Simulation summary

* ordered Hg₀.₅Cd₀.₅SnSe₂ (space group C2/m): DFT (r2SCAN) lowest optical phonon at the zone centre (negative if imaginary) -33.41 cm⁻¹
* ordered CdSe₀.₅Te₀.₅ (space group I4̄2d), at 2 GPa: SevenNet-0+D3(BJ) (machine-learned potential) lowest optical phonon at the zone centre (negative if imaginary) 23.44 cm⁻¹
* lead tin sulfide PbSn₄S₅ (space group R3̄m): PET-OMat-S (machine-learned potential) lowest optical phonon at the zone centre (negative if imaginary) -38.25 cm⁻¹
* calcium zirconium oxide CaZrO₃ (space group R3c): PBEsol0 lowest optical phonon at the zone centre (negative if imaginary) 182.9 cm⁻¹
* BaPtAl6 (space group P4/mmm): PET-OMAD-S (machine-learned potential) lowest optical phonon at the zone centre (negative if imaginary) 77.59 cm⁻¹
* barium zirconium palladium oxide Ba₂ZrPdO₆ (space group Fm3̄m): PET-OMat-S+D3(BJ) (machine-learned potential) lowest optical phonon at the zone centre (negative if imaginary) 111.7 cm⁻¹, mean lattice thermal conductivity at 300 K 7.221 W/(m K), mean lattice thermal conductivity at 300 K with a single isotope of each element 7.297 W/(m K)
* ordered Ba₀.₅Sr₀.₅SO₄ (space group R3̄): hybrid DFT (HSE06) lowest optical phonon at the zone centre (negative if imaginary) 58.81 cm⁻¹
* monoclinic Ba₂BiTaO₆: DFT (PBEsol) lowest optical phonon at the zone centre (negative if imaginary) 61.91 cm⁻¹, mean electronic relative permittivity 5.680, long-wavelength refractive index (mean over directions) 2.383
* α-MgCl₂: PBEsol+D3(BJ) lowest optical phonon at the zone centre (negative if imaginary) 162.2 cm⁻¹
* M-YTaO4 (space group C2/c), at 4.5 GPa: MACE-MPA-0 (machine-learned potential) lowest optical phonon at the zone centre (negative if imaginary) 112.8 cm⁻¹
* NaBaIrH6 (space group F-43m): DFT (r2SCAN) lowest optical phonon at the zone centre (negative if imaginary) 102.0 cm⁻¹, mean electronic relative permittivity 3.474, long-wavelength refractive index (mean over directions) 1.864, birefringence (extraordinary less ordinary index) 0.000
* L12 MnPt3 (space group Pm-3m), -1% biaxial strain in the (111) plane: MACE-MPA-0 (machine-learned potential) lowest optical phonon at the zone centre (negative if imaginary) 114.4 cm⁻¹
* SnVSe2Te2 (space group P3m1): r²SCAN+rVV10 lowest optical phonon at the zone centre (negative if imaginary) 12.19 cm⁻¹
* rubidium sodium mercury arsenide Rb₂Na₂HgAs₂ (space group R3̄m): DFT (PBEsol) lowest optical phonon at the zone centre (negative if imaginary) 31.11 cm⁻¹
* ZrTe₂S₆ (space group C2/m), -3% biaxial strain in the (001) plane, other dimensions held: HSE06+D3(BJ) lowest optical phonon at the zone centre (negative if imaginary) -62.75 cm⁻¹
* Sr-Bi compound Sr₃Bi₂ (space group R3̄): DFT (r2SCAN) lowest optical phonon at the zone centre (negative if imaginary) 48.45 cm⁻¹
* ordered Ba₀.₅Ca₀.₅As (space group P6̄m2), -2% uniaxial strain along [1-100]: DFT (PBEsol) lowest optical phonon at the zone centre (negative if imaginary) 95.20 cm⁻¹
* barium selenide Ba₂Se₃ (space group I4₁md): DFT (r2SCAN) lowest optical phonon at the zone centre (negative if imaginary) 26.11 cm⁻¹
* Cu-Al compound Cu₇Al (space group Fm3̄m): PET-OMat-S (machine-learned potential) lowest optical phonon at the zone centre (negative if imaginary) 103.4 cm⁻¹
* wurtzite ZnTe (space group P6₃mc), +3% biaxial strain in the (11-20) plane: WC lowest optical phonon at the zone centre (negative if imaginary) 42.26 cm⁻¹
* Y₂C₃N₆ (space group C2/m), -4.5% biaxial strain in the (001) plane: hybrid DFT (HSE06) lowest optical phonon at the zone centre (negative if imaginary) 120.2 cm⁻¹
* Tl₂HSBr (space group P4mm): hybrid DFT (HSE06) lowest optical phonon at the zone centre (negative if imaginary) -72.81 cm⁻¹
* Ti₆BSb₂ (space group P6̄2m): hybrid DFT (HSE06) lowest optical phonon at the zone centre (negative if imaginary) 134.3 cm⁻¹
* CaMgSbH (space group P4/nmm), on the lattice of CaMgBiH: hybrid DFT (HSE06) lowest optical phonon at the zone centre (negative if imaginary) 73.28 cm⁻¹
* SrRh2As2 (space group I4/mmm): rev-vdW-DF2 lowest optical phonon at the zone centre (negative if imaginary) 97.07 cm⁻¹
* Ag3Si2 (space group R-3m), on the lattice of Cu3Si2: DFT (PBEsol) lowest optical phonon at the zone centre (negative if imaginary) 95.15 cm⁻¹
* silver calcium scandium fluoride AgCaScF₆ (space group P3): PET-MAD-S 1.6 (machine-learned potential) lowest optical phonon at the zone centre (negative if imaginary) 32.64 cm⁻¹
* ordered HfZr₀.₅Ti₀.₅Si (space group Fmm2): DFT (PBEsol) lowest optical phonon at the zone centre (negative if imaginary) 110.5 cm⁻¹, electron-phonon coupling constant λ 0.234, electrons' mean free path at 300 K 8.568 nm
* SiBr₃ (space group R3̄): HSE06+D3 lowest optical phonon at the zone centre (negative if imaginary) 20.34 cm⁻¹
* SbAlB₂P₄ (space group Pm), on the lattice of GaAlB2P4: DFT (r2SCAN) lowest optical phonon at the zone centre (negative if imaginary) 66.34 cm⁻¹
* magnetite (Fe3O4) (space group Fd-3m), +3% uniaxial strain along [001], other dimensions held: SevenNet-0 (machine-learned potential) lowest optical phonon at the zone centre (negative if imaginary) -456.1 cm⁻¹
* Ti-Ir-Ga compound TiIr₂Ga (space group I4/mmm): DFT (r2SCAN) lowest optical phonon at the zone centre (negative if imaginary) 117.8 cm⁻¹